amorphous InGaZnO4 surface carrying 6.9 × 10¹⁴ OH/cm², band of the bend of OH bonded to In and Zn (the higher in wavenumber of 2 such; one mode per cell) at the reacting site before the step O-H* + O-SiH2(NHtBu)* → (O)2SiH2* + tBuNH2 (earlier: SiH2(NHtBu)2 binds at O-H and loses NHtBu as tBuNH2), supercell cross-section 1.2 nm²
functional: rev-vdW-DF2
remark: such values missed their lab check in r2SCAN+rVV10; one small patch, and a learned potential made the glass
ω_harm: 878 cm⁻¹

H/Si(110) (H-capped everywhere but the reacting site), band of the bend of SiH bonded to Ge and two Si (2 modes per cell) at the reacting site before the step Br* + H* → HBr(g) (at two bonded surface atoms (Ge-Br and Ge-H)), supercell cross-section 1.3 nm²
functional: rev-vdW-DF2
intensity-weighted average harmonic wavenumber: 601 cm⁻¹

(0001)-oriented α-Al2O3 with a hydroxylated surface (15.3 bridging OH sites/nm²), band of the symmetric Hf-O stretch of O bonded to C and Hf (mixed with the motion of the slab's own bonds; one mode per cell) at the reacting site after the step O-H* + Hf(OMe)4 → O-Hf(OMe)3* + MeOH, supercell cross-section 1.4 nm²
functional: PBEsol
remark: such values missed their lab check in r2SCAN+rVV10; the product may have lower forms; less sure, as it couples to atoms that were held
ω_harm: 453 cm⁻¹

zinc-blende InP (F-43m), Be on In's site next to Si on In's site, charge 0, Cs symmetry, local vibrational mode: the 10th highest of 12 found about its light atoms, in a phonon gap
functional: r2SCAN
remark: its lab check passed, but had no case like this; further local modes may be missing; the cell may be too small
harmonic vibrational wavenumber: 241 cm⁻¹

hydroxylated wurtzite ZnO(0001), with 5.6 bridging OH per nm², band of the rock of CH3 bonded to Si (the 3rd highest in wavenumber of 3 such; one mode per cell) at the reacting site after the step O-H* + SiMe3(NMe2) → O-SiMe3* + HNMe2, 1.1 nm² cell
functional: rev-vdW-DF2
remark: such values missed their lab check in r2SCAN+rVV10; the slab has an unscreened polarization field; the product may have lower forms
ω_harm: 641 cm⁻¹

Q³ α-cristobalite SiO2(101) surface (4.9 SiOH nm⁻²), band of the bend of OH bonded to Si (mixed with the Si-O stretch of OH bonded to Si; one mode per cell) at the reacting site before the step O-Hf(OMe)3* → O-HfH(OMe)2* + H2C=O (earlier: Hf(OMe)4 monomer binds at O-H and loses OMe as MeOH), supercell cross-section 1.6 nm²
functional: rev-vdW-DF2
remark: such values missed their lab check in r2SCAN+rVV10
ω_harm: 882 cm⁻¹

hydroxylated monoclinic HfO2(-111) with terminal and bridging OH densities of 2.3 and 2.3 nm⁻² respectively, band of the O-H stretch of OH bonded to Hf (one mode per cell) at the reacting site before the step O-H* + O-MoO2Cl* → (O)2MoO2* + HCl (earlier: MoO2Cl2 binds at O-H and loses Cl as HCl), supercell cross-section 1.3 nm²
functional: rev-vdW-DF2
remark: such values missed their lab check in r2SCAN+rVV10; other bonds also changed, which the equation doesn't show
ω_harm: 3687 cm⁻¹

bare Mo(110), band of the symmetric Mo-C stretch of CH3 bonded to three Mo (one mode per cell) at the reacting site after the step AlMe2(OiPr) → AlMe(OiPr)* + Me*, 1.1 nm² cell
functional: r²SCAN+rVV10
remark: such values missed their lab check in r2SCAN+rVV10; the product may have lower forms
ω_harm: 410 cm⁻¹

bare Ru(0001) surface, band of the bend of SiH bonded to three Ru (mixed with the antisymmetric stretch of H bonded to Ru and Si; the 2nd highest in wavenumber of 3 such; one mode per cell) at the reacting site before the step Cl* + SiH3* → SiH3Cl (earlier: SiH3Cl dissociates at its bond to Cl), supercell cross-section 1.0 nm²
functional: r²SCAN+rVV10
remark: such values missed their lab check in r2SCAN+rVV10
ω_harm: 573 cm⁻¹
harmonic wavenumber after deuteration (H → D): 433 cm⁻¹

cubic Sc2O3 (Ia-3, no. 206), magnesium–hydrogen complex (Mg_Sc–H_i), charge 0, C1 symmetry, local vibrational mode: the 2nd highest of 3, a bend or wag of H across its bond to O
functional: r2SCAN
harmonic vibrational wavenumber: 1192 cm⁻¹
ω_harm (defect H → D): 863 cm⁻¹

CaF2 (Fm-3m, no. 225), oxygen–vacancy complex (OF–VF), charge -1, C2v symmetry, local vibrational mode: the 3rd highest of 3
functional: RPBE at r²SCAN's lattice
remark: may lie within the host's longitudinal optical band
harmonic vibrational wavenumber: 460 cm⁻¹

wurtzite GaN (P63mc), Al on Ga's site next to interstitial N, charge +1, Cs symmetry, local vibrational mode: the highest of 6, mainly a stretch of N-N
functional: PBEsol at r²SCAN's lattice
harmonic vibrational wavenumber: 1488 cm⁻¹

cubic Y2O3 (Ia-3), Ge on Y's site next to Si on Y's site, charge -2, C1 symmetry, local vibrational mode: the 3rd highest of 3, mainly a stretch of O-Si
functional: PBEsol at r²SCAN's lattice
remark: its lab check passed, but had no case like this
harmonic vibrational wavenumber: 678 cm⁻¹

4H-SiC, silicon–vacancy complex (SiC–VC), 4H polytype, charge +1, C1 symmetry, local vibrational mode: the highest of 2, in a phonon gap
functional: HSE06 at r²SCAN's lattice
remark: its lab check passed, but had no case like this
harmonic vibrational wavenumber: 663 cm⁻¹

Si0.5Ge0.5(100)-(2×1), with one H on each dimer atom, band of the antisymmetric Si-C stretch of CH3 bonded to Si (mixed with the rock of CH3 bonded to Si; 2 modes per cell) at the reacting site after the step Si-H* + SiMe3(NMe2) → Si-SiMe3* + HNMe2, 1.2 nm² cell
functional: PBEsol
remark: one random arrangement of the alloy; the product may have lower forms
intensity-weighted average harmonic wavenumber: 671 cm⁻¹

α-quartz GeO2, hafnium–hydrogen complex (Hf_Ge–H_i), charge +1, C1 symmetry, local vibrational mode: the 3rd highest of 3, mostly of atoms other than the defect's H, in a phonon gap
functional: PBEsol at r²SCAN's lattice
remark: its lab check passed, but had no case like this; may lie within the host's longitudinal optical band
harmonic vibrational wavenumber: 631 cm⁻¹

clean Ge(100)-p(2×2) with buckled dimers, band of the rock of CH3 bonded to N (the 2nd highest in wavenumber of 4 such; one mode per cell) at the reacting site after the step SiMe3(NMe2) → SiMe3* + NMe2*, supercell cross-section 1.3 nm²
functional: r²SCAN+rVV10
remark: the product may have lower forms
ω_harm: 1145 cm⁻¹
harmonic wavenumber after deuteration (H → D): 920 cm⁻¹

2H-MoS2, nitrogen–niobium complex (NS–NbMo), 2H polytype, at the measured lattice, charge -1, Cs symmetry, local vibrational mode: the highest of 4
functional: PBEsol
harmonic vibrational wavenumber: 587 cm⁻¹

sphalerite (ZnS), aluminum–vacancy complex (AlZn–VZn), charge -1, Cs symmetry, local vibrational mode: the 3rd highest of 5 found about its light atoms
functional: r2SCAN
remark: the defect has a further local mode, which wasn't calculated
harmonic vibrational wavenumber: 413 cm⁻¹
harmonic mode frequency ω (64-site supercell, Brillouin zone sampled at one point): 415 cm⁻¹
harmonic wavenumber ω for ³⁴S labelling of a single ³²S site at a distance of 2.30 Å from the defect Al atom: 410 cm⁻¹

bare AlN(10-10) surface, band of the antisymmetric N-C stretch of CH3 bonded to N (mixed with the rock of CH3 bonded to N; the 3rd highest in wavenumber of 3 such; 2 modes per cell) at the reacting site after the step Hf(NMe2)4 → Hf(NMe2)3* + NMe2*, supercell cross-section 0.9 nm²
functional: PBEsol
remark: the product may have lower forms
intensity-weighted average harmonic wavenumber: 1023 cm⁻¹

(0001) surface of β-Si3N4 bearing 6.0 NH2 and 6.0 NH per square nanometer, band of the Si-N stretch of NH2 bonded to Si (mixed with the rock of NH2 bonded to Si; one mode per cell) at the reacting site after the step N-MoCl4* + NH3 → N-MoCl3(NH2)* + HCl (earlier: MoCl5 binds at N-H and loses Cl as HCl; one surface proton had also moved), supercell cross-section 1.5 nm²
functional: r²SCAN+rVV10
remark: such values missed their lab check in r2SCAN+rVV10; the product may have lower forms
ω_harm: 898 cm⁻¹

bare hexagonal La2O3(0001), band of the rock of CH3 bonded to Si (the higher in wavenumber of 2 such; 2 modes per cell) at the reacting site after the step SiMe3(NMe2) → SiMe3* + NMe2*, 1.2 nm² cell
functional: rev-vdW-DF2
remark: such values missed their lab check in r2SCAN+rVV10; the product may have lower forms
intensity-weighted average harmonic wavenumber: 834 cm⁻¹

zincblende GaAs, beryllium–sulfur complex (BeGa–SAs), charge 0, C3v symmetry, local vibrational mode: the 2nd highest of 2
functional: RPBE at r²SCAN's lattice
harmonic mode frequency ω (64-site supercell, Brillouin zone sampled at one point): 417 cm⁻¹